Calculated properties

We ran HSE06 on H interstitial close to the Si(001)/HfSiO₄ interface (0.1 Å into the Si from interface 1, the upper (001) face of Si against HfSiO4, bonded to 1 O at charge +1, bonded to 1 Si at charge -1) (remark: one site in one model; a metastable level; its rebonding leaves an atom further out short of a bond; its depth differs with its charge; this method missed its lab check; includes rebonding) and found that its vertical trap level ET − EV(Si) for charge 0 → -1 is 0.78 eV, its Franck-Condon shift in the final state of the 0 → -1 charge transition is 0.63 eV and its configuration-coordinate difference ΔQ between the 0 and -1 charge states is 6.6 amu^½ Å.
We ran HSE06 on a Si vacancy near the interface of Si2N2O on Si(001) (5.2 Å into the Si from interface 1, at a site bonded to 4 Si) (remark: one site in one model; one charge is only metastable; a nearby site is lower; a lower state of another sort isn't counted; this method missed its lab check) and found that its vertical trap level ET − EV(Si) for charge +1 → 0 is 0.31 eV, its Franck-Condon shift in the final state of the +1 → 0 charge transition is 0.53 eV and its configuration-coordinate difference ΔQ between the +1 and 0 charge states is 6.1 amu^½ Å.
When a silicon vacancy close to the Si(111)/SiO₂ interface (7.8 Å into the Si from interface 2, at a site bonded to 4 Si) is calculated with HSE06 (remark: one site in one model; a nearby site is lower; a lower state of another sort isn't counted; this method missed its lab check; includes rebonding), the vertical trap level ET − EV(Si) for charge -1 → -2 is 1.41 eV, the Franck-Condon shift in the final state of the -1 → -2 charge transition is 0.41 eV, the vertical trap level ET − EV(Si) for charge -2 → -1 is 0.76 eV, the Franck-Condon shift in the final state of the -2 → -1 charge transition is 0.24 eV and the configuration-coordinate difference ΔQ between the -1 and -2 charge states is 8.2 amu^½ Å.